First-principles data

| Formula | Symmetry | System | Theory | Result |
|---|---|---|---|---|
| Heusler Pd2TiSn | Fm-3m | double counting: fixed, bands: pbesol, kelvin: 600 | PBEsol+DMFT at 600 K with a fixed double counting, paramagnetic | paramagnetic DMFT band gap 0.0 eV; mass enhancement m*/m from DFT+DMFT 1.23; DMFT-calculated electronic heat capacity coefficient per f.u. 6.2 mJ/(mol K²); largest dynamically screened local magnetic moment along a single axis in the paramagnetic phase (DMFT) 0.24 Bohr magnetons; maximum instantaneous local moment along a single axis (DMFT) 1.64 Bohr magnetons |
| NiCo₂Si | I4̄m2, no. 119 | double counting: fixed, bands: r2scan, kelvin: 600 | r2SCAN+DMFT at 600 K with a fixed double counting, paramagnetic | paramagnetic DMFT band gap 0.0 eV; largest dynamically screened local magnetic moment along a single axis in the paramagnetic phase (DMFT) 0.60 Bohr magnetons; maximum instantaneous local moment along a single axis (DMFT) 1.47 Bohr magnetons |
| V₃CS₂ | R3̄m, no. 166 | double counting: fixed, bands: pbesol, kelvin: 600 | PBEsol+DMFT at 600 K with a fixed double counting, paramagnetic | paramagnetic DMFT band gap 0.0 eV; mass enhancement m*/m from DFT+DMFT 1.38; DMFT-calculated electronic heat capacity coefficient per f.u. 15.9 mJ/(mol K²); largest dynamically screened local magnetic moment along a single axis in the paramagnetic phase (DMFT) 0.49 Bohr magnetons; maximum instantaneous local moment along a single axis (DMFT) 1.94 Bohr magnetons |
| Pt₅Ni₂Fe₉ | P4/mmm, no. 123 | double counting: fixed, kelvin: 600 | r2SCAN+DMFT at 600 K with a fixed double counting, paramagnetic | paramagnetic DMFT band gap 0.0 eV; largest dynamically screened local magnetic moment along a single axis in the paramagnetic phase (DMFT) 2.31 Bohr magnetons |
| PtRh₄Co₃ | P4/mmm, no. 123 | double counting: fixed, bands: r2scan, kelvin: 300 | r2SCAN+DMFT at 300 K with a fixed double counting, paramagnetic | paramagnetic DMFT band gap 0.0 eV; largest dynamically screened local magnetic moment along a single axis in the paramagnetic phase (DMFT) 0.70 Bohr magnetons; maximum instantaneous local moment along a single axis (DMFT) 1.69 Bohr magnetons |
| VNi8As2 | Immm | double counting: fixed, bands: pbesol, kelvin: 600 | PBEsol+DMFT at 600 K with a fixed double counting, paramagnetic | paramagnetic DMFT band gap 0.0 eV; mass enhancement m*/m from DFT+DMFT 1.38; DMFT-calculated electronic heat capacity coefficient per f.u. 25.5 mJ/(mol K²); largest dynamically screened local magnetic moment along a single axis in the paramagnetic phase (DMFT) 0.22 Bohr magnetons; maximum instantaneous local moment along a single axis (DMFT) 1.88 Bohr magnetons |
| PdCr₄ | I4/mmm, no. 139 | double counting: fixed, bands: pbesol, kelvin: 600 | PBEsol+DMFT at 600 K with a fixed double counting, paramagnetic | paramagnetic DMFT band gap 0.0 eV; largest dynamically screened local magnetic moment along a single axis in the paramagnetic phase (DMFT) 2.16 Bohr magnetons; maximum instantaneous local moment along a single axis (DMFT) 2.93 Bohr magnetons |
| Co11Ni2Ga3 | R-3m | double counting: fixed, bands: pbesol, kelvin: 600 | PBEsol+DMFT at 600 K with a fixed double counting, paramagnetic | paramagnetic DMFT band gap 0.0 eV; largest dynamically screened local magnetic moment along a single axis in the paramagnetic phase (DMFT) 1.63 Bohr magnetons; maximum instantaneous local moment along a single axis (DMFT) 1.87 Bohr magnetons |